{"compound": "freestanding (100)-oriented HfO2 thin film 6 cation layers thick, cut from the ferroelectric orthorhombic Pca2_1 phase", "system": "c is the polar axis, 1×2 cell, bare, 1 Al substituting Hf plus 1 F substituting O per 51 Å² cell, in the second cation layer", "method": "LDA on r²SCAN+rVV10 geometries", "remark": "not checked against measurements; includes a lasting rearrangement of the host", "energy of solution per Al ion, corundum and HF taken up, monoclinic HfO2 and H2O given off [eV per Al]": -0.754, "doping-induced change in the vacuum level difference (dopant-side surface minus opposite surface) [eV]": 0.35}